a-HfO2 (6.7 OH/nm²), surface Hf atom (bonded to 6 O, and to Cl of the adsorbate; 3.3 Å below the adsorbate-free surface's top heavy atom) beside intact adsorbed SiMe3Cl, adsorbed at a surface density of 0.84 × 10¹⁴ per cm²
functional: r2SCAN on r2SCAN+rVV10 geometries
remark: one small patch, and a learned potential made the glass
Bader charge of Hf (ground state): 2.60 e
Bader charge of Hf (with the core hole, counting its charge): 2.74 e